Crystal	Symmetry	Method	Remark	Result
Mn$_4$SeS$_3$	Imm2	a study of an altermagnet's splitting in HSE06 (with r2SCAN's k-mesh correction)	from a coarse k-mesh	mean altermagnetic splitting in HSE06 0.247 eV
ZnMoO$_4$	Fd$\bar{3}$m	a learned potential, quasi-harmonic to first order, on a structure that the potential relaxed and DFT didn't	-	mean linear thermal expansion at 300 K by a learned potential -1.5 10⁻⁶/K; mean linear thermal expansion from 300 to 1000 K by a learned potential -0.6 10⁻⁶/K; mean Grüneisen parameter at 300 K by a learned potential -0.25; thermal pressure coefficient at 300 K by a learned potential -0.59 MPa/K; thermal expansion along a at 300 K by a learned potential -1.5 10⁻⁶/K; thermal expansion along b at 300 K by a learned potential -1.5 10⁻⁶/K